formula, space group, functional, result
CaTiIr2Ga, I-4m2, r2SCAN meta-GGA, average Bader charge of Ca 1.42 e; average Bader charge of Ti 1.44 e; average Bader charge of Ir -1.61 e; average Bader charge of Ga 0.36 e
Ca2Ni3RhGe4, P-4m2, r2SCAN meta-GGA, cell volume per atom 16.4 Å3/atom
Y2NiCu, P21/m, r2SCAN meta-GGA, real part of the dielectric function at 633 nm -4.3; imaginary permittivity ε″ at 633 nm 17
LaZr2F11, Ibam, r2SCAN meta-GGA, B/G 1.93; longitudinal wave velocity 6.00 km/s; S-wave velocity V_S 3.32 km/s; average sound velocity 3.70 km/s; Debye characteristic temperature 439 K; amorphous limit of the lattice thermal conductivity 1.1 W/m-K
K2Li4SbAs, Pmm2, r2SCAN meta-GGA, "occupation n_4s per As atom 1.7; arsenic 4s band centre (filled states only, valence band top at zero) -9.48 eV; occupation n_4p per As atom 4.9; arsenic 4p band centre (filled states only, valence band top at zero) -1.35 eV"
Y3Pt7Ag2, R-3m, r2SCAN meta-GGA, elastic shear modulus 49.2 GPa; Young modulus 134 GPa; Poisson's ratio 0.36; ρ 13.7 g/cm3; hydrostatic bulk modulus 165 GPa; universal anisotropy 1.1
La6YS8, Fm-3m, r2SCAN+rVV10, Fermi-level density of states 0.40 per eV per atom
La4IrAu, P21/m, r2SCAN meta-GGA, elastic stiffness C44 18.3 GPa; elastic stiffness C55 19.7 GPa; elastic stiffness C66 0.8 GPa; elastic stiffness C15 -12.7 GPa; elastic stiffness C25 -0.8 GPa; elastic stiffness C35 -0.5 GPa
NiW3(PO4)6, P1, HSE06 hybrid DFT, highest Ni on-site moment magnitude within atom-centered spheres 1.76 μB; highest W on-site moment magnitude within atom-centered spheres 0.43 μB
C7H7BO3, C2/c, r2SCAN+rVV10, electric field gradient (EFG) V_zz at boron nuclei 3.02 ×10²¹ V/m²; η of the EFG at B 0.38; B NQCC (absolute value) 2.97 MHz; frequency of the uppermost B NQR line 1.52 MHz
Na2Cr2AsS6, C2/m, r2SCAN meta-GGA, cell volume per atom 19.6 Å3/atom
La2Pd5Ag, I4/mmm, r2SCAN meta-GGA, incompressibility 112 GPa
BeAlH5, P21, r2SCAN shifted to the HSE06 gap, direct absorption onset at α = 1 μm⁻¹ 5.30 eV; calculated absorption onset relative to the band gap 0.52 eV; direct absorption onset at α = 10 μm⁻¹ 6.46 eV; direct absorption coefficient at 589 nm 0.00 per μm; ideal solar cell efficiency for a 0.5 μm thick absorber with direct absorption only 0.0 %
V5Mo4Fe, P4/mmm, r2SCAN meta-GGA, largest sphere-integrated spin magnetisation 2.46 μB
Cs4LaCe3S8, R-3m, r2SCAN+rVV10, "occupation n_4f per Ce atom 1.2; cerium 4f band centre (filled states only, valence band top at zero) -0.30 eV; occupation n_3p per S atom 4.9; sulfur 3p band centre (filled states only, valence band top at zero) -2.95 eV"
BaH2SiP4O14, P-1, r2SCAN meta-GGA, incompressibility 58 GPa